DFT results

Within SCAN+rVV10, a neutral Zn vacancy (site 4 of 4) in Zn₄S₃Te in R3m, #160 (32-site supercell, all Δμ = 0 relative to the elemental phases) (remark: doubtful: it includes the strain energy of another functional's geometry) is found to have a formation energy of 3.18 eV.

Within DFT-r2SCAN, a neutral Sr vacancy in SrPdAg₄ in P-6m2, #187 (36-site supercell, all Δμ = 0 relative to the elemental phases) is found to have a formation energy of 3.12 eV.

A neutral Se vacancy (site 7 of 7) in Zn₈SSe₇ in P3m1, #156 (48-site supercell, all Δμ = 0 relative to the elemental phases) was studied in DFT-HSE06 (remark: doubtful: it includes the strain energy of another functional's geometry), where its formation energy equals 3.75 eV.

A neutral Co vacancy in Fe9Co2Pt in P4/mmm (24-atom cell, from the pure elements) was studied in DFT-HSE06 (remark: doubtful: it includes the strain energy of another functional's geometry), where its formation energy equals 2.55 eV.

Within DFT-r2SCAN, a neutral Mo vacancy in Hf₂Mo₃Cr in R-3m, #166 (24-site supercell, all Δμ = 0 relative to the elemental phases) is found to have a formation energy of 3.71 eV.

Within BEEF-vdW, the neutral C interstitial in MgAg₃Ga₃ in R-3, #148 (28-site supercell, all Δμ = 0 relative to the elemental phases) (remark: doubtful: it includes the strain energy of another functional's geometry) is found to have a formation energy of 1.61 eV.

Within DFT-HSE06, a neutral Zr-on-Al antisite (next to 5 Al, 8 Cu and 1 Zr) in ZrCu7Al5 in Cm (26-atom cell, from the pure elements) (remark: doubtful: it includes the strain energy of another functional's geometry) is found to have a formation energy of 1.06 eV.

Within optB88-vdW, a neutral C interstitial in Ca2Pt4NiGe3 in P-4m2 (30-atom cell, from the pure elements) (remark: doubtful: it includes the strain energy of another functional's geometry) is found to have a formation energy of 2.43 eV.